{"formula": "N3 Ta1 V5", "sg": "Cm, #8", "xc": "GGA-PBEsol", "average volume per atom [Å3/atom]": 10.7}
{"formula": "Ga1 P1 Se1 Si1", "sg": "P3m1, #156", "xc": "HSE06+D3(BJ)", "calculated lowest direct bandgap [eV]": 2.348}
{"formula": "Ag1 Au1 Ca1 In1", "sg": "F-43m, #216", "xc": "HSE06 hybrid DFT", "remark": "without LO-TO splitting", "highest-frequency Γ mode without LO–TO splitting [1/cm]": 198}
{"formula": "Pb4 Se2 Sn1 Te3", "sg": "R3m, #160", "xc": "HISS", "average volume per atom [Å3/atom]": 31.7}
{"formula": "ScGa2N3", "sg": "Immm", "xc": "GGA-PBEsol", "average volume per atom [Å3/atom]": 10.1}
{"formula": "Al2 Ga2 N5 Sb1", "sg": "R3m, #160", "xc": "SevenNet-l3i5 (machine-learned potential)", "average volume per atom [Å3/atom]": 12.4}
{"formula": "Hf1 S2 Se4 W2", "sg": "P3m1, #156", "xc": "rVV10", "lowest zone-centre optic mode frequency (negative when imaginary) [1/cm]": 20.62}
{"formula": "Li3 Sn1", "sg": "Fm-3m, #225", "case": "at a pressure of 3 GPa", "xc": "BEEF-vdW", "average volume per atom [Å3/atom]": 16.2}
{"formula": "Ti1 V3", "sg": "Fm-3m, #225", "xc": "r²SCAN+SOC", "average volume per atom [Å3/atom]": 14.1}
{"formula": "marcasite iron disulfide", "sg": "Pnnm, #58", "case": "at a pressure of 2 GPa", "measured": "FeS2 (pyrite, Pa-3) at ambient pressure: shear modulus = 125.7 GPa (single crystal, 298 K), Young's modulus = 286.8 GPa (298 K, average value), Poisson's ratio = 0.15 (isotropic polycrystalline average), longitudinal speed of sound = 8.4 km/s, transverse speed of sound = 5.18 km/s (isotropic polycrystalline average)", "xc": "r2SCAN meta-GGA", "Hill shear modulus [GPa]": 140.1, "modulus of elasticity (Hill average) [GPa]": 327.9, "ν_H": 0.170, "longitudinal sound velocity v_l (polycrystalline) [km/s]": 8.405, "transverse wave speed c_T in a polycrystalline solid [km/s]": 5.298}
{"formula": "ordered Cs1.5K0.5AuP", "sg": "Pm, #6", "xc": "r2SCAN meta-GGA", "formation energy per atom [eV atom⁻¹]": -0.57}
{"formula": "ordered Sr0.5Ca0.5Co2Ge2", "sg": "Cmmm, #65", "xc": "r2SCAN meta-GGA", "formation energy per atom [eV atom⁻¹]": -0.38}
{"formula": "KMgCuS2", "sg": "P2/c", "case": "at 4.5 GPa", "xc": "HSE06 hybrid DFT", "calculated energy band gap [eV]": 3.18}
{"formula": "TaGa2Al3", "sg": "P-4m2", "case": "on the lattice of HfGa2Al3", "xc": "SevenNet-0 (machine-learned potential)", "lowest zone-centre optic mode frequency (negative when imaginary) [1/cm]": 63.02}
{"formula": "Au1 Cu1 Ga2 S4", "sg": "I-4, #82", "xc": "PET-MAD-S 1.6 (machine-learned potential)", "remark": "without LO-TO splitting", "highest-frequency Γ mode without LO–TO splitting [1/cm]": 356}
{"formula": "rock-salt barium telluride", "sg": "Fm-3m, #225", "xc": "r2SCAN meta-GGA", "direction-averaged hole mass m_h (harmonic mean) [mₑ]": 0.428}